HSE06-D3(BJ) on r2SCAN+rVV10 geometries predicts that one H2 molecule on free-standing monolayer h-BN with a triangular nine-atom hole (six B and three N) whose 9 rim atoms each carry one H (remark: r2SCAN+rVV10 missed its lab check on the few such cases measured) has a physical adsorption energy (negative = energetically favorable) of -0.093 eV.
rev-vdW-DF2//r2SCAN+rVV10 predicts that the reaction As2(g) → As2* (adsorption of a growth species) on clean Si(111)-2×2 with adatoms (1.54 nm² cell) (remark: not checked against measurements; a bond of the slab itself opens; includes a rearrangement of the surface) has an adsorption energy (negative values indicate binding) of -2.98 eV.
RPBE-D3//r2SCAN+rVV10 predicts that AlMe3 adsorbed on hydroxylated α-Al2O3(0001), with 15.3 bridging OH per nm² (adsorbed as the whole molecule, 0.73 per square nanometre) (remark: not checked against measurements) has a binding energy relative to ½ Al2Me6(g) (negative = more stable than the free dimer) of -1.08 eV.
RPBE-D3(0) on r2SCAN+rVV10 geometries predicts that one H2 molecule on free-standing pristine graphene (remark: r2SCAN+rVV10 missed its lab check on the few such cases measured) has a physical adsorption energy (negative = energetically favorable) of -0.064 eV.
rev-vdW-DF2//r2SCAN+rVV10 gives AlMe3 adsorbed on GaN(0001), with H on three in four of the top Ga atoms (adsorbed as the whole molecule, 0.95 per square nanometre) (remark: not checked against measurements; the slab has an unscreened polarization field; a bond of the surface opens) a binding energy relative to ½ Al2Me6(g) (negative = more stable than the free dimer) of -0.84 eV.
HSE06-D3//r2SCAN+rVV10 gives AlMe3 adsorbed on α-cristobalite SiO2(101) with 4.9 Si-CH3 per nm² (coverage 0.61 per nm², intact) (remark: not checked against measurements) a binding energy relative to ½ Al2Me6(g) (negative = more stable than the free dimer) of 0.04 eV.
RPBE-D3//r2SCAN+rVV10 gives AlMe2Cl adsorbed on bare monoclinic HfO2(001) (coverage 0.95 per nm², intact) (remark: not checked against measurements; the surface is metastable, as it has a lower form; a bond of the surface opens) an adsorption energy referenced to half a gas-phase [AlMe2Cl]2 molecule of -2.11 eV.
HSE06-D3//r2SCAN+rVV10 gives AlMe3 adsorbed on AlN(10-10), with one F on each top Al and one H on each top N (adsorbed as the whole molecule, 1.08 per square nanometre) (remark: not checked against measurements) a binding energy relative to ½ Al2Me6(g) (negative = more stable than the free dimer) of -0.46 eV.